Computed values

| Formula | Symmetry | Case | Method | Remark | Result |
|---|---|---|---|---|---|
| ordered Sr$_{0.5}$Ca$_{0.5}$Br | R$\bar{3}$m | - | WC | - | DOS near E$_{F}$ (about ±0.2 eV) 0.610 states/eV per atom; mean Fermi velocity ⟨v$_{F}$⟩ 3.368 10⁵ m/s |
| Au1 Pd1 | Pmmn | on the lattice of AuCu | r2SCAN | - | DOS near E$_{F}$ (about ±0.2 eV) 0.690 states/eV per atom; mean Fermi velocity ⟨v$_{F}$⟩ 4.345 10⁵ m/s; directionally averaged bare plasma frequency 6.614 eV; ρ × λ (directional average) 8.757 10⁻¹⁶ Ω m² |
| In2BNP2 | Cm | on the lattice of Ga2BNP2 | optPBE-vdW | - | DOS near E$_{F}$ (about ±0.2 eV) 0.043 states/eV per atom |
| Cu1 Pd2 Sn2 | P$\bar{3}$m1 | on the lattice of Pd2AgSn2 | LDA | - | DOS near E$_{F}$ (about ±0.2 eV) 0.298 states/eV per atom |
| Cd2 La1 Pt2 | I4/mmm | - | PBEsol | - | DOS near E$_{F}$ (about ±0.2 eV) 0.464 states/eV per atom; directionally averaged bare plasma frequency 4.677 eV; free-carrier plasma energy in the ab plane 4.469 eV; free-carrier plasma energy in the c direction 5.066 eV; ρ × λ (directional average) 14.74 10⁻¹⁶ Ω m²; (ρλ)_ab 15.96 10⁻¹⁶ Ω m² |
| YTiF6 | Fm-3m | - | r2SCAN+rVV10 | doubtful: the run may have ended in a false, metastable or unconverged electronic or spin state | DOS near E$_{F}$ (about ±0.2 eV) 0.923 states/eV per atom |
| AgAu2 | C2/m | - | r2SCAN | - | DOS near E$_{F}$ (about ±0.2 eV) 0.258 states/eV per atom |
| C1 N3 Ta1 V3 | P4mm | - | r2SCAN | - | DOS near E$_{F}$ (about ±0.2 eV) 0.741 states/eV per atom |
| Ba2 Ga1 Zn1 | P4/mmm | - | r2SCAN | - | DOS near E$_{F}$ (about ±0.2 eV) 0.736 states/eV per atom; mean Fermi velocity ⟨v$_{F}$⟩ 4.130 10⁵ m/s; directionally averaged bare plasma frequency 3.693 eV; free-carrier plasma energy in the ab plane 3.252 eV; free-carrier plasma energy in the c direction 4.446 eV; ρ × λ (directional average) 19.92 10⁻¹⁶ Ω m² |
| Au5 Sn1 | C2 | - | AM05 | - | DOS near E$_{F}$ (about ±0.2 eV) 0.272 states/eV per atom |
| Li1 Mg1 Sr2 | P4mm | - | r2SCAN | - | DOS near E$_{F}$ (about ±0.2 eV) 0.645 states/eV per atom; mean Fermi velocity ⟨v$_{F}$⟩ 3.970 10⁵ m/s; directionally averaged bare plasma frequency 3.399 eV; free-carrier plasma energy in the ab plane 3.541 eV; ρ × λ (directional average) 25.03 10⁻¹⁶ Ω m²; (ρλ)_ab 23.65 10⁻¹⁶ Ω m² |
| C4 Si1 Ti2 V1 | P3m1 | on the lattice of TaTi2SiC4 | PBEsol | - | DOS near E$_{F}$ (about ±0.2 eV) 0.369 states/eV per atom |
| In1 Pd2 | Fd$\bar{3}$m | on the lattice of Ni2In | TPSS | - | DOS near E$_{F}$ (about ±0.2 eV) 0.591 states/eV per atom |
| MoS2 | P42/mnm | - | PBEsol | - | DOS near E$_{F}$ (about ±0.2 eV) 0.562 states/eV per atom |
| ZrPtCu2 | P4/mmm | - | SCAN | - | DOS near E$_{F}$ (about ±0.2 eV) 0.965 states/eV per atom |
| Al1 Mo1 Ti1 | P6$_{3}$/mmc | - | LDA | - | DOS near E$_{F}$ (about ±0.2 eV) 0.567 states/eV per atom |
| V5Pd | Cmmm | at 3 GPa | r2SCAN | - | DOS near E$_{F}$ (about ±0.2 eV) 0.840 states/eV per atom |
| Sr2Pt2Cd | Immm | - | SCAN | - | DOS near E$_{F}$ (about ±0.2 eV) 0.417 states/eV per atom |
| Mo1 N2 Ti1 | I4$_{1}$/amd | on the lattice of TiNbN2 | LDA | - | DOS near E$_{F}$ (about ±0.2 eV) 0.648 states/eV per atom |
| Ir5Tl | Cmmm | - | HSE06 | - | DOS near E$_{F}$ (about ±0.2 eV) 0.688 states/eV per atom |
| CuPt-ordered GaAs$_{0.5}$Sb$_{0.5}$ | - | +1.5% biaxial strain in the (0001) plane | LDA | - | DOS near E$_{F}$ (about ±0.2 eV) 0.036 states/eV per atom; energy difference ΔE with respect to the unstrained lattice 4.849 meV/atom; average in-plane stress (tensile positive) 1.974 GPa |
| WVCSi | Pmm2 | - | PBEsol | - | DOS near E$_{F}$ (about ±0.2 eV) 0.566 states/eV per atom; mean Fermi velocity ⟨v$_{F}$⟩ 2.777 10⁵ m/s; isotropic shear modulus μ (Hill approximation) 101.1 GPa; aggregate Young's modulus Y (VRH) 265.8 GPa; directionally averaged bare plasma frequency 3.472 eV; ρ × λ (directional average) 14.72 10⁻¹⁶ Ω m² |
| Hf1 Zn1 | P4/mmm | on the lattice of TiZn | r2SCAN | - | DOS near E$_{F}$ (about ±0.2 eV) 0.624 states/eV per atom; mean Fermi velocity ⟨v$_{F}$⟩ 5.382 10⁵ m/s; directionally averaged bare plasma frequency 6.168 eV; free-carrier plasma energy in the ab plane 6.646 eV; free-carrier plasma energy in the c direction 5.079 eV; ρ × λ (directional average) 8.237 10⁻¹⁶ Ω m² |
| ordered Sc$_{3}$Si$_{0.5}$Ge$_{0.5}$C | Fm$\bar{3}$m | +1.6% biaxial strain in the (001) plane | WC | - | DOS near E$_{F}$ (about ±0.2 eV) 0.492 states/eV per atom |